We ran DFT-PBEsol on rock-salt LiF ((111) plane strained biaxially by +1%, remaining dimensions unchanged) and found that its mean nearest-neighbor separation is 2.015 Å, its shortest F nearest-neighbour distance is 2.015 Å and its maximum first-shell bond length around fluorine is 2.015 Å.
We ran DFT-PBEsol on CuAl₆ in R3̄ (lattice fixed to that of AgAl₆) and found that its mean nearest-neighbor separation is 2.777 Å and its average nearest-neighbor distance at the 12-coordinate Cu site is 2.829 Å.